Simulation summary

crystal	space group	system	functional	substitution energy E_sub [eV]
Li3NbO4	I-43m	Ni substituting for Li, 1 in 12	DFT-r2SCAN	3.89
Bi3AsS6	Cmc21	Te substituting for S (next to 1 As and 3 Bi), 1 in 24	MACE-MPA-0+D3(BJ) (machine-learned potential)	0.65